Relaxed structures from a DFT study of these cases:
- bis(ethylcyclopentadienyl)ruthenium adsorbed on a full inhibitor layer of diethyl sulfide (bound by Et2S → C2H5S* + C2H5*; 2.2 per nm²) on bare TiN(100)
- the reaction [C2H5S]* + Ru(EtCp)2 → EtCp* + [C2H5S]Ru(EtCp) (Ru(EtCp)2 = bis(ethylcyclopentadienyl)ruthenium) at a full inhibitor layer of diethyl sulfide (bound by Et2S → C2H5S* + C2H5*; 2.2 per nm²) on bare TiN(100)
- bis(ethylcyclopentadienyl)ruthenium adsorbed on a full inhibitor layer of diethyl sulfide (bound by Et2S → C2H5S* + C2H5*; 2.2 per nm²), less one molecule per cell, on bare TiN(100)
- the reaction Ru(EtCp)2 → C14H17Ru* + H* (by C-H scission, on the surface's metal atoms; Ru(EtCp)2 = bis(ethylcyclopentadienyl)ruthenium) at a full inhibitor layer of diethyl sulfide (bound by Et2S → C2H5S* + C2H5*; 2.2 per nm²), less one molecule per cell, on bare TiN(100)
- the reaction [C2H5S]* + Ru(EtCp)2 → EtCp* + [C2H5S]Ru(EtCp) (Ru(EtCp)2 = bis(ethylcyclopentadienyl)ruthenium) at a full inhibitor layer of diethyl sulfide (bound by Et2S → C2H5S* + C2H5*; 2.2 per nm²), less one molecule per cell, on bare TiN(100)

They can include metastable forms and reference structures, such as a clean host or a free molecule. Learned potentials proposed many of the starting structures, and made any amorphous part.

A molecule (C9H14RuS), relaxed in r2SCAN+rVV10:
25
C9H14RuS
S 0.035 0.624 -2.809
C -1.786 0.516 -2.94
C -2.472 0.589 -1.592
H -2.007 -0.423 -3.451
H -2.099 1.332 -3.593
H -2.23 1.524 -1.084
H -3.557 0.53 -1.711
H -2.147 -0.233 -0.954
Ru 1.305 -0.102 -1.206
C 2.284 0.062 0.712
C 0.858 -0.098 0.838
C -0.065 0.812 1.575
C -0.102 0.486 3.071
C 0.523 -1.371 0.238
C 1.737 -1.956 -0.271
C 2.816 -1.075 0.045
H 2.844 0.924 1.043
H 0.256 1.847 1.425
H -1.068 0.73 1.15
H 0.889 0.587 3.516
H -0.438 -0.539 3.237
H -0.782 1.157 3.598
H -0.461 -1.812 0.198
H 1.821 -2.897 -0.792
H 3.847 -1.215 -0.242

A slab (C30H58N80RuS4Ti80), relaxed in r2SCAN+rVV10 with the first 80 atoms held:
253
Lattice="13.3585 0 0 0 13.3585 0 0 0 30" pbc="T T F"
N 0 0 6
N 6.679 0 6
Ti 4.676 0.668 6
Ti 11.355 0.668 6
N 2.672 1.336 6
N 9.351 1.336 6
Ti 0.668 2.004 6
Ti 7.347 2.004 6
N 5.343 2.672 6
N 12.023 2.672 6
Ti 3.34 3.34 6
Ti 10.019 3.34 6
N 1.336 4.008 6
N 8.015 4.008 6
Ti 6.011 4.676 6
Ti 12.691 4.676 6
N 4.008 5.343 6
N 10.687 5.343 6
Ti 2.004 6.011 6
Ti 8.683 6.011 6
N 0 6.679 6
N 6.679 6.679 6
Ti 4.676 7.347 6
Ti 11.355 7.347 6
N 2.672 8.015 6
N 9.351 8.015 6
Ti 0.668 8.683 6
Ti 7.347 8.683 6
N 5.343 9.351 6
N 12.023 9.351 6
Ti 3.34 10.019 6
Ti 10.019 10.019 6
N 1.336 10.687 6
N 8.015 10.687 6
Ti 6.011 11.355 6
Ti 12.691 11.355 6
N 4.008 12.023 6
N 10.687 12.023 6
Ti 2.004 12.691 6
Ti 8.683 12.691 6
Ti 0 0 8.112
Ti 6.679 0 8.112
N 4.676 0.668 8.112
N 11.355 0.668 8.112
Ti 2.672 1.336 8.112
Ti 9.351 1.336 8.112
N 0.668 2.004 8.112
N 7.347 2.004 8.112
Ti 5.343 2.672 8.112
Ti 12.023 2.672 8.112
N 3.34 3.34 8.112
N 10.019 3.34 8.112
Ti 1.336 4.008 8.112
Ti 8.015 4.008 8.112
N 6.011 4.676 8.112
N 12.691 4.676 8.112
Ti 4.008 5.343 8.112
Ti 10.687 5.343 8.112
N 2.004 6.011 8.112
N 8.683 6.011 8.112
Ti 0 6.679 8.112
Ti 6.679 6.679 8.112
N 4.676 7.347 8.112
N 11.355 7.347 8.112
Ti 2.672 8.015 8.112
Ti 9.351 8.015 8.112
N 0.668 8.683 8.112
N 7.347 8.683 8.112
Ti 5.343 9.351 8.112
Ti 12.023 9.351 8.112
N 3.34 10.019 8.112
N 10.019 10.019 8.112
Ti 1.336 10.687 8.112
Ti 8.015 10.687 8.112
N 6.011 11.355 8.112
N 12.691 11.355 8.112
Ti 4.008 12.023 8.112
Ti 10.687 12.023 8.112
N 2.004 12.691 8.112
N 8.683 12.691 8.112
Ti 4.699 0.631 10.231
Ti 11.353 0.672 10.218
N 2.679 1.333 10.235
N 9.342 1.335 10.247
Ti 0.643 1.991 10.201
Ti 7.317 1.982 10.231
Ti 3.367 3.341 10.217
Ti 10.05 3.36 10.24
N 1.334 4.014 10.238
N 8.021 4.003 10.239
Ti 6.016 4.702 10.217
Ti 12.652 4.675 10.236
N 4.01 5.341 10.25
N 10.689 5.35 10.247
Ti 2.025 6.043 10.222
Ti 8.706 6.016 10.234
N 0.001 6.674 10.243
Ti 4.662 7.334 10.239
N 2.674 8.02 10.245
Ti 0.676 8.678 10.227
Ti 7.344 8.691 10.239
Ti 3.342 10.014 10.238
Ti 10.019 10.012 10.212
N 1.337 10.685 10.247
Ti 6 11.389 10.237
Ti 12.694 11.354 10.224
N 4.003 12.014 10.245
N 10.676 12.024 10.248
Ti 2.024 12.681 10.228
Ti 8.639 12.666 10.242
N 6.68 0.003 10.252
N 5.344 2.67 10.265
N 12.021 2.667 10.27
N 6.688 6.688 10.258
Ti 11.357 7.344 10.251
N 9.351 8.017 10.252
N 12.025 9.349 10.255
N 5.345 9.354 10.257
N 8.005 10.683 10.261
N 0.002 13.355 10.26
Ti 2.679 1.327 12.217
Ti 9.336 1.332 12.243
N 0.724 2.03 12.239
Ti 1.34 4.009 12.208
Ti 8.026 4.021 12.225
N 10.026 10.018 12.247
Ti 1.326 10.689 12.248
Ti 10.694 12.003 12.245
N 11.297 0.634 12.274
N 7.345 2.034 12.324
Ti 5.332 2.707 12.332
N 3.315 3.324 12.291
N 6.043 4.673 12.271
Ti 4.014 5.305 12.308
N 2.006 5.986 12.32
N 8.699 6.014 12.331
Ti 13.356 6.693 12.258
Ti 9.357 8.024 12.265
N 0.669 8.686 12.299
N 7.335 8.673 12.331
Ti 5.338 9.342 12.252
N 5.996 11.36 12.345
N 12.707 11.39 12.311
Ti 13.345 0.029 12.365
N 4.659 0.668 12.371
Ti 12.042 2.626 12.37
N 10.021 3.326 12.393
N 12.707 4.66 12.372
Ti 6.695 6.698 12.423
N 4.665 7.351 12.356
N 11.365 7.366 12.385
Ti 12.02 9.377 12.436
N 3.334 9.999 12.351
N 1.996 12.696 12.355
N 8.682 12.681 12.379
Ti 6.665 0.021 12.505
Ti 10.703 5.321 12.544
Ti 2.669 7.994 12.506
Ti 8.022 10.682 12.463
Ti 3.994 12.012 12.553
H 5.602 6.079 14.187
S 12.973 1.348 14.541
H 0.584 6.391 14.455
C 6.837 0.321 14.625
H 8.929 1.031 14.569
H 2.685 2.606 14.591
H 7.872 4.488 14.611
C 2.317 7.728 14.616
C 10.782 5.425 14.688
C 6.553 6.367 14.659
S 12.101 10.089 14.746
C 3.847 11.875 14.686
H 0.209 8.106 14.809
S 8.113 10.127 14.794
S 4.635 3.959 14.851
H 11.728 5.942 14.889
H 3.225 11.001 14.922
H 5.888 0.744 14.965
H 1.77 4.855 14.994
H 9.985 6.122 14.979
H 3.056 6.995 14.962
C 0.915 7.299 14.998
H 4.699 8.327 14.976
H 4.864 11.634 15.026
H 6.887 12.653 15.004
H 11.126 13.236 14.998
H 3.888 0.64 15.116
C 7.982 1.178 15.129
H 7.734 2.241 15.071
H 2.546 8.678 15.115
H 2.266 13.305 15.131
C 7.367 5.256 15.19
H 11.577 3.5 15.275
H 9.823 3.567 15.337
H 8.972 12.321 15.272
C 3.074 3.204 15.421
C 3.312 13.111 15.391
C 10.732 4.151 15.517
C 11.703 0.583 15.603
H 11.662 7.871 15.595
C 2.038 4.22 15.841
C 6.257 7.17 15.823
H 10.26 8.913 15.752
H 5.965 9.239 15.772
C 8.98 11.375 15.807
H 11.024 1.375 15.931
C 5.34 8.34 15.862
C 11.344 8.871 15.885
H 10.023 11.067 15.893
H 0.804 7.009 16.052
H 8.269 0.965 16.168
H 3.3 2.496 16.216
H 1.131 3.724 16.199
C 7.804 5.591 16.491
H 12.991 12.433 16.461
H 3.354 13.034 16.487
H 10.786 4.345 16.598
H 2.422 4.886 16.618
C 12.326 13.231 16.792
Ru 5.999 4.484 16.894
C 7.005 6.708 16.907
H 5.378 1.665 16.996
H 8.666 5.191 17.002
C 4.493 8.445 17.125
H 3.862 9.334 17.089
H 7.307 11.862 17.099
H 3.851 7.568 17.24
C 8.339 11.511 17.177
C 11.739 9.159 17.323
H 12.896 0.571 17.407
H 12.822 9.105 17.449
H 11.545 12.782 17.414
C 5.607 2.514 17.625
H 11.418 10.158 17.629
H 7.846 2.457 17.732
H 8.33 10.55 17.696
H 8.9 12.223 17.791
H 7.06 7.178 17.88
C 6.919 2.931 18.017
H 11.276 8.432 17.996
H 5.124 8.521 18.014
H 3.589 3.376 18.156
C 4.665 3.409 18.243
C 6.779 4.076 18.864
C 5.383 4.385 18.986
H 7.583 4.639 19.317
H 3.849 5.802 19.351
C 4.788 5.479 19.808
H 5.454 6.346 19.801
C 4.542 5.024 21.249
H 3.861 4.171 21.275
H 5.475 4.719 21.725
H 4.104 5.829 21.84

A slab (C26H48N80RuS3Ti80), relaxed in r2SCAN+rVV10 with the first 80 atoms held:
238
Lattice="13.3585 0 0 0 13.3585 0 0 0 27.5" pbc="T T F"
N 0 0 6
N 6.679 0 6
Ti 4.676 0.668 6
Ti 11.355 0.668 6
N 2.672 1.336 6
N 9.351 1.336 6
Ti 0.668 2.004 6
Ti 7.347 2.004 6
N 5.343 2.672 6
N 12.023 2.672 6
Ti 3.34 3.34 6
Ti 10.019 3.34 6
N 1.336 4.008 6
N 8.015 4.008 6
Ti 6.011 4.676 6
Ti 12.691 4.676 6
N 4.008 5.343 6
N 10.687 5.343 6
Ti 2.004 6.011 6
Ti 8.683 6.011 6
N 0 6.679 6
N 6.679 6.679 6
Ti 4.676 7.347 6
Ti 11.355 7.347 6
N 2.672 8.015 6
N 9.351 8.015 6
Ti 0.668 8.683 6
Ti 7.347 8.683 6
N 5.343 9.351 6
N 12.023 9.351 6
Ti 3.34 10.019 6
Ti 10.019 10.019 6
N 1.336 10.687 6
N 8.015 10.687 6
Ti 6.011 11.355 6
Ti 12.691 11.355 6
N 4.008 12.023 6
N 10.687 12.023 6
Ti 2.004 12.691 6
Ti 8.683 12.691 6
Ti 0 0 8.112
Ti 6.679 0 8.112
N 4.676 0.668 8.112
N 11.355 0.668 8.112
Ti 2.672 1.336 8.112
Ti 9.351 1.336 8.112
N 0.668 2.004 8.112
N 7.347 2.004 8.112
Ti 5.343 2.672 8.112
Ti 12.023 2.672 8.112
N 3.34 3.34 8.112
N 10.019 3.34 8.112
Ti 1.336 4.008 8.112
Ti 8.015 4.008 8.112
N 6.011 4.676 8.112
N 12.691 4.676 8.112
Ti 4.008 5.343 8.112
Ti 10.687 5.343 8.112
N 2.004 6.011 8.112
N 8.683 6.011 8.112
Ti 0 6.679 8.112
Ti 6.679 6.679 8.112
N 4.676 7.347 8.112
N 11.355 7.347 8.112
Ti 2.672 8.015 8.112
Ti 9.351 8.015 8.112
N 0.668 8.683 8.112
N 7.347 8.683 8.112
Ti 5.343 9.351 8.112
Ti 12.023 9.351 8.112
N 3.34 10.019 8.112
N 10.019 10.019 8.112
Ti 1.336 10.687 8.112
Ti 8.015 10.687 8.112
N 6.011 11.355 8.112
N 12.691 11.355 8.112
Ti 4.008 12.023 8.112
Ti 10.687 12.023 8.112
N 2.004 12.691 8.112
N 8.683 12.691 8.112
N 6.677 0.006 10.246
Ti 4.713 0.673 10.234
Ti 11.37 0.672 10.21
N 2.676 1.333 10.237
N 9.346 1.343 10.24
Ti 0.643 1.992 10.205
Ti 7.315 1.99 10.226
Ti 3.364 3.342 10.207
Ti 10.05 3.359 10.229
N 1.334 4.015 10.239
N 8.024 4.006 10.243
Ti 6.008 4.68 10.214
Ti 12.65 4.675 10.226
N 10.693 5.344 10.241
Ti 2.039 6.042 10.225
Ti 8.735 6.011 10.226
N 0.007 6.672 10.249
N 6.689 6.684 10.248
Ti 4.645 7.341 10.232
Ti 11.357 7.336 10.236
Ti 0.67 8.682 10.238
Ti 7.349 8.692 10.239
N 5.343 9.355 10.248
Ti 3.329 9.981 10.238
Ti 10.034 10.007 10.207
N 8.011 10.688 10.239
Ti 12.693 11.349 10.244
Ti 6.004 11.392 10.229
N 10.677 12.024 10.237
Ti 1.989 12.687 10.237
Ti 8.64 12.695 10.217
N 5.344 2.68 10.267
N 12.023 2.668 10.263
N 4.016 5.339 10.267
N 2.665 8.014 10.251
N 9.355 8.019 10.254
N 12.027 9.347 10.261
N 1.335 10.685 10.256
N 3.997 12.021 10.252
N 13.355 13.352 10.268
Ti 2.668 1.329 12.215
Ti 9.34 1.328 12.218
Ti 1.342 4.007 12.206
Ti 8.037 4.021 12.236
Ti 6.699 6.701 12.231
Ti 5.342 9.34 12.245
Ti 7.991 10.698 12.243
Ti 10.683 12.01 12.221
N 11.293 0.639 12.257
N 0.716 2.025 12.262
N 3.288 3.315 12.254
N 6.078 4.712 12.259
N 2.018 5.98 12.332
N 8.691 6.024 12.343
Ti 0.003 6.673 12.259
N 11.369 7.321 12.311
Ti 9.374 8.031 12.28
N 0.656 8.686 12.332
N 9.989 10.052 12.272
Ti 1.319 10.693 12.261
Ti 4.016 12.034 12.257
N 8.692 12.693 12.316
Ti 13.34 0.033 12.366
N 4.67 0.682 12.396
N 7.348 2.027 12.365
Ti 12.041 2.64 12.368
Ti 5.33 2.707 12.378
N 10.024 3.322 12.375
N 12.706 4.664 12.377
Ti 4.042 5.31 12.366
N 4.686 7.34 12.389
N 7.35 8.694 12.397
Ti 12.011 9.349 12.43
N 3.334 10.014 12.365
N 5.997 11.354 12.354
N 12.679 11.359 12.406
N 2 12.695 12.396
Ti 6.677 0.032 12.513
Ti 10.694 5.33 12.541
Ti 2.672 7.986 12.518
S 12.777 1.459 14.577
S 4.864 4.031 14.558
H 0.173 7.258 14.552
C 2.303 7.769 14.64
H 10.24 11.143 14.61
H 8.166 11.412 14.639
C 7.046 13.287 14.631
C 10.537 5.307 14.672
H 3.57 10.27 14.682
H 10.753 0.177 14.77
H 7.895 0.596 14.837
H 2.631 3.154 14.822
H 8.607 4.254 14.786
H 1.262 5.857 14.805
S 11.354 9.028 14.757
H 3.42 12.979 14.809
H 11.216 4.504 14.986
H 10.962 6.245 15.049
C 1.107 6.914 15.038
H 5.481 8.428 15.031
H 6.181 0.372 15.138
H 8.519 5.986 15.111
H 3.222 7.348 15.068
H 2.185 8.773 15.067
H 6.452 11.245 15.065
H 9.997 2.512 15.186
H 11.884 11.317 15.243
C 7.321 11.894 15.169
C 9.145 5.1 15.252
C 10.976 10.717 15.313
C 11.314 0.82 15.46
C 3.488 3.28 15.496
C 3.905 10.887 15.5
C 3.841 12.319 15.558
H 3.803 2.279 15.804
C 10.415 1.916 16
H 0.222 12.512 15.951
H 0.855 6.968 16.105
C 5.865 8.405 16.058
H 6.798 8.973 16.08
H 7.611 11.876 16.228
H 11.676 0.181 16.268
H 9.149 4.875 16.326
H 6.087 7.362 16.294
H 0.344 9.828 16.324
H 2.866 5.14 16.404
H 9.585 1.486 16.568
H 10.966 2.596 16.651
C 3.105 4.119 16.704
C 4.492 10.408 16.718
C 10.411 10.745 16.721
H 9.516 10.125 16.79
C 0.551 12.002 16.845
C 4.391 12.729 16.812
H 3.918 8.372 16.966
C 4.825 8.98 17.022
C 0.647 10.588 17.032
H 10.143 11.766 17.007
Ru 2.632 11.493 17.142
H 4.499 0.387 17.158
H 2.231 3.694 17.204
H 1.132 1.283 17.295
H 3.927 4.166 17.419
H 11.146 10.37 17.434
C 4.789 11.555 17.519
C 1.029 12.659 18.025
H 5.188 8.912 18.051
C 1.03 0.776 18.26
C 1.189 10.36 18.332
H 12.228 0.978 18.377
H 5.251 11.53 18.495
H 1.381 9.395 18.776
H 1.902 1.05 18.861
C 1.422 11.631 18.944
C 13.112 1.251 18.957
H 13.112 2.336 19.078
H 13.014 0.797 19.944
H 1.819 11.794 19.935

A slab (C26H48N80RuS3Ti80), relaxed in r2SCAN+rVV10 with the first 80 atoms held:
238
Lattice="13.3585 0 0 0 13.3585 0 0 0 27.5" pbc="T T F"
N 0 0 6
N 6.679 0 6
Ti 4.676 0.668 6
Ti 11.355 0.668 6
N 2.672 1.336 6
N 9.351 1.336 6
Ti 0.668 2.004 6
Ti 7.347 2.004 6
N 5.343 2.672 6
N 12.023 2.672 6
Ti 3.34 3.34 6
Ti 10.019 3.34 6
N 1.336 4.008 6
N 8.015 4.008 6
Ti 6.011 4.676 6
Ti 12.691 4.676 6
N 4.008 5.343 6
N 10.687 5.343 6
Ti 2.004 6.011 6
Ti 8.683 6.011 6
N 0 6.679 6
N 6.679 6.679 6
Ti 4.676 7.347 6
Ti 11.355 7.347 6
N 2.672 8.015 6
N 9.351 8.015 6
Ti 0.668 8.683 6
Ti 7.347 8.683 6
N 5.343 9.351 6
N 12.023 9.351 6
Ti 3.34 10.019 6
Ti 10.019 10.019 6
N 1.336 10.687 6
N 8.015 10.687 6
Ti 6.011 11.355 6
Ti 12.691 11.355 6
N 4.008 12.023 6
N 10.687 12.023 6
Ti 2.004 12.691 6
Ti 8.683 12.691 6
Ti 0 0 8.112
Ti 6.679 0 8.112
N 4.676 0.668 8.112
N 11.355 0.668 8.112
Ti 2.672 1.336 8.112
Ti 9.351 1.336 8.112
N 0.668 2.004 8.112
N 7.347 2.004 8.112
Ti 5.343 2.672 8.112
Ti 12.023 2.672 8.112
N 3.34 3.34 8.112
N 10.019 3.34 8.112
Ti 1.336 4.008 8.112
Ti 8.015 4.008 8.112
N 6.011 4.676 8.112
N 12.691 4.676 8.112
Ti 4.008 5.343 8.112
Ti 10.687 5.343 8.112
N 2.004 6.011 8.112
N 8.683 6.011 8.112
Ti 0 6.679 8.112
Ti 6.679 6.679 8.112
N 4.676 7.347 8.112
N 11.355 7.347 8.112
Ti 2.672 8.015 8.112
Ti 9.351 8.015 8.112
N 0.668 8.683 8.112
N 7.347 8.683 8.112
Ti 5.343 9.351 8.112
Ti 12.023 9.351 8.112
N 3.34 10.019 8.112
N 10.019 10.019 8.112
Ti 1.336 10.687 8.112
Ti 8.015 10.687 8.112
N 6.011 11.355 8.112
N 12.691 11.355 8.112
Ti 4.008 12.023 8.112
Ti 10.687 12.023 8.112
N 2.004 12.691 8.112
N 8.683 12.691 8.112
N 6.673 0.005 10.242
Ti 4.714 0.671 10.237
Ti 11.369 0.675 10.208
N 2.678 1.332 10.239
N 9.345 1.345 10.242
Ti 0.646 1.988 10.204
Ti 7.314 1.988 10.229
Ti 3.364 3.342 10.208
Ti 10.046 3.359 10.23
N 1.336 4.013 10.24
N 8.024 4.009 10.247
Ti 6.011 4.683 10.217
Ti 12.655 4.673 10.23
N 10.693 5.34 10.243
Ti 2.041 6.04 10.225
Ti 8.737 6.022 10.233
Ti 4.65 7.347 10.241
Ti 11.347 7.331 10.239
Ti 0.673 8.677 10.239
Ti 7.353 8.686 10.248
Ti 3.334 9.982 10.246
Ti 10.028 10.001 10.201
N 8.008 10.691 10.234
Ti 5.997 11.389 10.233
Ti 12.691 11.355 10.245
N 10.674 12.027 10.233
Ti 1.992 12.685 10.233
Ti 8.636 12.704 10.217
N 5.345 2.681 10.265
N 12.024 2.669 10.265
N 4.018 5.34 10.269
N 0.005 6.671 10.251
N 6.691 6.685 10.254
N 2.667 8.014 10.252
N 9.356 8.021 10.27
N 12.025 9.346 10.268
N 5.346 9.354 10.253
N 1.333 10.682 10.252
N 3.995 12.021 10.254
N 13.355 13.352 10.264
Ti 2.671 1.328 12.218
Ti 9.329 1.332 12.226
Ti 1.344 4.007 12.207
Ti 8.036 4.021 12.241
Ti 6.708 6.704 12.239
N 9.983 10.084 12.23
Ti 7.998 10.702 12.221
Ti 10.685 12.024 12.211
N 11.292 0.644 12.256
N 0.719 2.025 12.255
N 3.291 3.313 12.254
N 6.081 4.714 12.262
N 2.019 5.98 12.338
Ti 0.006 6.672 12.258
N 11.383 7.295 12.298
N 0.648 8.685 12.344
Ti 5.342 9.344 12.269
Ti 1.305 10.685 12.252
Ti 4.003 12.031 12.267
N 8.681 12.697 12.343
Ti 13.345 0.02 12.374
N 4.664 0.681 12.386
N 7.346 2.026 12.356
Ti 12.049 2.626 12.356
Ti 5.335 2.706 12.371
N 10.025 3.314 12.354
N 12.713 4.656 12.375
Ti 4.041 5.306 12.367
N 8.699 6.026 12.36
N 4.689 7.338 12.391
Ti 9.395 8.043 12.362
N 7.359 8.699 12.407
Ti 11.996 9.353 12.372
N 3.328 10.013 12.359
N 5.999 11.36 12.362
N 12.67 11.358 12.424
N 1.994 12.692 12.384
Ti 6.667 0.019 12.53
Ti 10.7 5.316 12.534
Ti 2.67 7.989 12.51
H 10.048 11.04 14.547
H 3.033 11.236 14.463
S 12.894 1.333 14.566
S 4.867 4.016 14.556
H 0.853 6.19 14.601
C 2.355 7.782 14.643
S 10.85 8.766 14.592
H 4.635 9.172 14.585
C 6.841 0.008 14.661
H 2.8 2.799 14.747
H 8.697 3.941 14.696
C 10.546 5.119 14.664
H 6.244 9.932 14.73
H 10.692 0.408 14.769
H 0.177 7.829 14.795
H 8.687 1.171 14.886
H 11.246 4.314 14.925
H 7.229 12.372 14.927
H 5.816 0.046 15.042
H 3.188 7.166 15.01
H 8.476 5.661 15.064
H 10.934 6.039 15.117
C 1.019 7.18 15.061
H 2.473 8.773 15.101
H 7.212 2.079 15.198
C 9.154 4.815 15.198
C 7.675 1.096 15.317
C 5.352 9.616 15.294
C 10.322 10.334 15.347
C 3.63 11.576 15.3
C 11.499 0.606 15.485
C 3.528 3.188 15.473
H 6.255 7.711 15.793
H 8.29 9.746 15.761
H 2.617 0.122 15.912
C 4.72 10.841 15.875
H 11.187 10.756 15.864
H 11.818 12.996 15.874
H 3.973 2.327 15.977
H 2.411 4.975 15.954
H 0.918 6.998 16.139
C 3.385 12.742 16.092
H 10.685 2.471 16.219
H 9.135 4.556 16.264
C 5.751 8.54 16.295
C 9.147 10.166 16.293
H 7.824 0.934 16.393
C 2.837 4.109 16.464
C 11.018 1.507 16.608
H 0.587 9.61 16.552
H 8.852 11.129 16.72
H 4.866 8.153 16.799
H 2.028 3.582 16.975
C 5.153 11.575 17.024
H 13.324 12.306 16.99
H 10.18 1.048 17.137
H 6.429 8.935 17.054
H 9.396 9.483 17.108
H 3.543 4.475 17.212
C 4.336 12.74 17.157
H 11.821 1.692 17.324
Ru 3.07 10.97 17.324
C 1.203 9.842 17.41
H 2.573 8.079 17.532
H 5.976 11.308 17.669
H 4.432 0.135 17.923
C 2.253 9.028 17.932
C 0.071 12.093 18.057
H 11.701 10.785 18.211
C 1.087 11.012 18.226
H 11.333 12.494 18.484
H 0.438 13.015 18.517
C 12.074 11.71 18.655
C 2.794 9.69 19.075
C 2.072 10.908 19.259
H 3.599 9.328 19.696
H 12.155 11.549 19.732
H 2.237 11.634 20.041

A slab (C12H30N80S3Ti80), relaxed in r2SCAN+rVV10 with the first 80 atoms held:
205
Lattice="13.3585 0 0 0 13.3585 0 0 0 25" pbc="T T F"
N 0 0 6
N 6.679 0 6
Ti 4.676 0.668 6
Ti 11.355 0.668 6
N 2.672 1.336 6
N 9.351 1.336 6
Ti 0.668 2.004 6
Ti 7.347 2.004 6
N 5.343 2.672 6
N 12.023 2.672 6
Ti 3.34 3.34 6
Ti 10.019 3.34 6
N 1.336 4.008 6
N 8.015 4.008 6
Ti 6.011 4.676 6
Ti 12.691 4.676 6
N 4.008 5.343 6
N 10.687 5.343 6
Ti 2.004 6.011 6
Ti 8.683 6.011 6
N 0 6.679 6
N 6.679 6.679 6
Ti 4.676 7.347 6
Ti 11.355 7.347 6
N 2.672 8.015 6
N 9.351 8.015 6
Ti 0.668 8.683 6
Ti 7.347 8.683 6
N 5.343 9.351 6
N 12.023 9.351 6
Ti 3.34 10.019 6
Ti 10.019 10.019 6
N 1.336 10.687 6
N 8.015 10.687 6
Ti 6.011 11.355 6
Ti 12.691 11.355 6
N 4.008 12.023 6
N 10.687 12.023 6
Ti 2.004 12.691 6
Ti 8.683 12.691 6
Ti 0 0 8.112
Ti 6.679 0 8.112
N 4.676 0.668 8.112
N 11.355 0.668 8.112
Ti 2.672 1.336 8.112
Ti 9.351 1.336 8.112
N 0.668 2.004 8.112
N 7.347 2.004 8.112
Ti 5.343 2.672 8.112
Ti 12.023 2.672 8.112
N 3.34 3.34 8.112
N 10.019 3.34 8.112
Ti 1.336 4.008 8.112
Ti 8.015 4.008 8.112
N 6.011 4.676 8.112
N 12.691 4.676 8.112
Ti 4.008 5.343 8.112
Ti 10.687 5.343 8.112
N 2.004 6.011 8.112
N 8.683 6.011 8.112
Ti 0 6.679 8.112
Ti 6.679 6.679 8.112
N 4.676 7.347 8.112
N 11.355 7.347 8.112
Ti 2.672 8.015 8.112
Ti 9.351 8.015 8.112
N 0.668 8.683 8.112
N 7.347 8.683 8.112
Ti 5.343 9.351 8.112
Ti 12.023 9.351 8.112
N 3.34 10.019 8.112
N 10.019 10.019 8.112
Ti 1.336 10.687 8.112
Ti 8.015 10.687 8.112
N 6.011 11.355 8.112
N 12.691 11.355 8.112
Ti 4.008 12.023 8.112
Ti 10.687 12.023 8.112
N 2.004 12.691 8.112
N 8.683 12.691 8.112
N 6.674 0.006 10.24
Ti 4.716 0.677 10.229
Ti 11.368 0.675 10.21
N 2.677 1.333 10.235
N 9.345 1.343 10.244
Ti 0.645 1.989 10.201
Ti 7.316 1.986 10.23
Ti 3.361 3.346 10.207
Ti 10.046 3.356 10.229
N 1.335 4.016 10.241
N 8.024 4.008 10.246
Ti 6.01 4.681 10.218
Ti 12.656 4.671 10.229
N 10.693 5.337 10.242
Ti 2.042 6.043 10.227
Ti 8.737 6.02 10.23
Ti 4.646 7.341 10.232
Ti 11.344 7.33 10.238
N 2.667 8.014 10.25
Ti 0.676 8.678 10.241
Ti 7.363 8.682 10.24
N 5.347 9.353 10.248
Ti 3.325 9.978 10.234
Ti 10.025 10.001 10.203
N 8.009 10.69 10.235
Ti 6.005 11.391 10.221
Ti 12.692 11.353 10.246
N 3.995 12.021 10.245
N 10.675 12.026 10.236
Ti 1.985 12.686 10.226
Ti 8.637 12.703 10.219
N 5.345 2.683 10.265
N 12.024 2.667 10.268
N 4.017 5.339 10.269
N 0.006 6.672 10.25
N 6.691 6.684 10.251
N 9.358 8.02 10.27
N 12.025 9.345 10.273
N 1.332 10.682 10.255
N 13.353 13.352 10.262
Ti 2.671 1.331 12.212
Ti 9.324 1.329 12.232
N 0.718 2.028 12.245
N 3.288 3.31 12.248
Ti 1.341 4.01 12.212
Ti 8.037 4.022 12.241
Ti 6.706 6.703 12.235
Ti 5.341 9.345 12.237
N 9.983 10.086 12.232
Ti 7.997 10.7 12.224
Ti 4.001 12.028 12.233
Ti 10.685 12.026 12.214
N 11.292 0.642 12.266
N 6.081 4.713 12.268
Ti 0.012 6.678 12.254
N 11.388 7.29 12.292
Ti 1.314 10.685 12.259
N 8.675 12.694 12.35
Ti 13.353 0.015 12.372
N 4.66 0.679 12.376
N 7.343 2.024 12.364
Ti 12.044 2.618 12.36
Ti 5.342 2.707 12.368
N 10.024 3.311 12.352
N 12.713 4.656 12.374
Ti 4.04 5.302 12.369
N 2.016 5.988 12.354
N 8.7 6.025 12.361
N 4.693 7.342 12.385
Ti 9.393 8.035 12.374
N 0.652 8.684 12.352
N 7.352 8.698 12.404
Ti 11.991 9.353 12.373
N 3.341 10.024 12.375
N 5.992 11.351 12.361
N 12.672 11.356 12.426
N 2.001 12.691 12.385
Ti 6.655 0.018 12.52
Ti 10.708 5.311 12.532
Ti 2.685 7.998 12.528
S 12.958 1.32 14.552
S 4.814 3.999 14.56
S 10.755 8.694 14.565
H 10.095 11.016 14.624
H 3.047 2.363 14.72
H 8.69 3.97 14.693
C 10.577 5.085 14.659
H 0.662 6.592 14.657
C 2.467 7.843 14.665
C 6.769 13.353 14.669
H 8.787 0.816 14.82
H 1.898 4.626 14.803
H 10.931 0.078 14.906
H 11.256 4.259 14.909
H 6.987 12.313 14.943
H 3.203 7.086 14.965
H 5.769 0.217 15.064
H 8.534 5.689 15.101
H 10.995 5.99 15.115
H 0.366 8.286 15.061
H 2.794 8.788 15.119
H 7.986 9.759 15.114
H 7.5 1.978 15.168
C 9.184 4.817 15.207
C 1.083 7.473 15.18
C 7.794 0.933 15.287
C 3.403 3.171 15.373
C 10.094 10.195 15.356
C 11.687 0.511 15.575
C 2.261 4.112 15.703
C 8.695 10 15.912
H 10.513 2.271 16.039
H 1.424 3.569 16.147
H 10.793 10.476 16.147
H 12.174 13.041 16.094
H 1.073 7.183 16.238
H 3.79 2.694 16.276
H 9.176 4.535 16.267
H 7.955 0.76 16.358
H 2.586 4.897 16.39
H 8.349 10.905 16.418
C 11.046 1.473 16.56
H 8.672 9.173 16.623
H 10.332 0.949 17.198
H 11.803 1.936 17.195
